Computed values

r²SCAN run on monoclinic HfO2 (P2_1/c), V_O-S_O associate, +2 charge state, on the oxygen site with 3 hafnium neighbors between 2.04 and 2.14 Å (remark: such values missed their lab check) finished: initial-state O 1s binding-energy shift from the perfect crystal (one atom 2.5 Å from the defect's centre) = 0.65 eV, initial-state O 1s binding-energy shift from the perfect crystal (one atom 2.6 Å from the defect's centre) = 0.51 eV, initial-state O 1s binding-energy shift from the perfect crystal (one atom 2.8 Å from the defect's centre) = 0.28 eV, initial-state O 1s binding-energy shift from the perfect crystal (one atom 3.0 Å from the defect's centre) = 0.87 eV, initial-state O 1s binding-energy shift from the perfect crystal (one atom 3.1 Å from the defect's centre) = 0.28 eV, initial-state O 1s binding-energy shift from the perfect crystal (one atom 3.2 Å from the defect's centre) = 0.25 eV
r²SCAN run on ordered Hf0.5Zr0.5O2 (Pc), Si_Hf-Si_Hf associate, defect with net charge 0 in the polar orthorhombic polymorph, (001) planes occupied alternately by hafnium and zirconium (remark: such values missed their lab check) finished: initial-state O 1s binding-energy shift from the perfect crystal (one atom 2.7 Å from the defect's centre, the highest in value of 3 sorts there) = 0.33 eV, initial-state O 1s binding-energy shift from the perfect crystal (one atom 2.9 Å from the defect's centre) = -0.16 eV, initial-state O 1s binding-energy shift from the perfect crystal (one atom 3.2 Å from the defect's centre) = 0.09 eV, initial-state O 1s binding-energy shift from the perfect crystal (one atom 3.5 Å from the defect's centre) = -0.01 eV, initial-state O 1s binding-energy shift from the perfect crystal (one atom 3.6 Å from the defect's centre) = 0.18 eV, initial-state O 1s binding-energy shift from the perfect crystal (one atom 3.7 Å from the defect's centre, the lower in value of 2 sorts there) = -0.76 eV
r²SCAN run on alpha-Al2O3 (R-3c), Cl on O's site next to interstitial O, charge -1 (remark: such values missed their lab check) finished: initial-state O 1s binding-energy shift from the perfect crystal (one atom 0.2 Å from the defect's centre) = -1.51 eV, initial-state O 1s binding-energy shift from the perfect crystal (one atom 2.0 Å from the defect's centre) = -0.61 eV, initial-state O 1s binding-energy shift from the perfect crystal (one atom 2.3 Å from the defect's centre) = -1.10 eV, initial-state O 1s binding-energy shift from the perfect crystal (one atom 2.4 Å from the defect's centre) = -1.83 eV, initial-state O 1s binding-energy shift from the perfect crystal (one atom 3.9 Å from the defect's centre) = -1.18 eV, initial-state O 1s binding-energy shift from the perfect crystal (one atom 4.2 Å from the defect's centre) = -0.92 eV
r²SCAN run on InGaZnO4 (P2/m), Zn_Ga-Sn_Ga associate, net charge 0, row-wise ordering of Ga and Zn atoms (remark: such values missed their lab check) finished: initial-state O 1s binding-energy shift from the perfect crystal (one atom 1.3 Å from the defect's centre) = 0.25 eV, initial-state O 1s binding-energy shift from the perfect crystal (one atom 1.5 Å from the defect's centre) = -0.01 eV, initial-state O 1s binding-energy shift from the perfect crystal (mean over 2 atoms 2.7 Å from the defect's centre) = -0.39 eV, initial-state O 1s binding-energy shift from the perfect crystal (mean over 2 atoms 2.8 Å from the defect's centre) = 0.35 eV, initial-state O 1s binding-energy shift from the perfect crystal (one atom 3.3 Å from the defect's centre) = -0.26 eV, initial-state O 1s binding-energy shift from the perfect crystal (one atom 3.4 Å from the defect's centre) = 0.39 eV
r²SCAN run on alpha-quartz SiO2 (P3221), Mg on Si's site next to Mg on Si's site, charge -2 (remark: such values missed their lab check) finished: initial-state O 1s binding-energy shift from the perfect crystal (one atom 3.3 Å from the defect's centre) = -3.51 eV, initial-state Si 2p binding-energy shift from the perfect crystal (one atom 3.4 Å from the defect's centre) = -2.41 eV, initial-state Si 2p binding-energy shift from the perfect crystal (one atom 3.5 Å from the defect's centre) = -1.23 eV, initial-state O 1s binding-energy shift from the perfect crystal (one atom 3.5 Å from the defect's centre) = -1.45 eV, initial-state Si 2p binding-energy shift from the perfect crystal (one atom 3.6 Å from the defect's centre) = -1.67 eV, initial-state Si 2p binding-energy shift from the perfect crystal (one atom 3.8 Å from the defect's centre) = -2.33 eV